crystal; space group; case; method; remark; result
Sb2F7; P21/m; Cl on F's site, site 4f at 0.09 0.01 0.78; r2SCAN+rVV10 with HSE06 band edges; further charges may be stable; "transition level (+2/0) above Ev 1.53 eV; transition level (+2/0) below Ec 3.82 eV"
tetragonal AgBiF4; P4/mmm; Ag antisite on the Bi site; r2SCAN with HSE06 band edges; further charges may be stable; "double acceptor level (-1/-2) above Ev 1.97 eV; double acceptor level (-1/-2) below Ec 1.84 eV"
orthorhombic HfO2; Pca21; K dopant on a Hf site; r2SCAN with HSE06 band edges; -; "triple acceptor level (-2/-3) above Ev 1.78 eV; triple acceptor level (-2/-3) below Ec 4.30 eV"
tetragonal Fe3Co; P4/mmm; (110) facet, outermost layer FeCo, subsurface 2 Fe and, on the other side, outermost layer 2 Fe, subsurface FeCo; DFT (r2SCAN); -; "γ_avg 2.79 J/m2; half the trace of the mean surface stress tensor (tensile positive) 1.9 N/m"
Al4C2SeS; I-4; N on C's site, site 2a at 0 0 0; hybrid DFT (HSE06); -; "donor level (+1/0) above Ev 2.24 eV; donor level (+1/0) below Ec 0.04 eV"
monoclinic Ca2Pd2In; C2/c; (110) facet, outermost layer a half-occupied layer of Ca, subsurface Pd; DFT (r2SCAN); -; directionally averaged tensile surface stress 0.8 N/m
monoclinic PbSe2; C2/m; (111) facet, outermost layer Se, subsurface Se and Pb; r2SCAN+rVV10; -; vertical relaxation of surface selenium (negative towards the centre of the slab) -0.05 Å
monoclinic Ba2TiO4; -; Cr dopant on a Ti site; hybrid DFT (HSE06); further charges may be stable; FWHM at room temperature of the luminescence from electron capture by a centre of charge +1 0.78 eV
hexagonal Ti3Fe2Ga3; P-62m; (0001) facet, outermost layer Fe2Ga3, subsurface 3 Ti; DFT (r2SCAN); -; WF 3.97 eV
cubic ZrN; -; (110) facet, outermost layer ZrN, subsurface ZrN; DFT (r2SCAN); -; directionally averaged tensile surface stress 1.3 N/m
Sc0.75Y0.25B12; Fm-3m; random substitutional alloy; DFT (r2SCAN); -; "mean Sc–B NN distance 2.75 Å; mean Y–B NN distance 2.77 Å"
Te2O3F2; P-1; self-trapped electron; r2SCAN+rVV10; -; "self-trapping energy 0.79 eV; energy level below the conduction band minimum 2.72 eV; lattice deformation energy 1.93 eV; migration barrier 0.55 eV"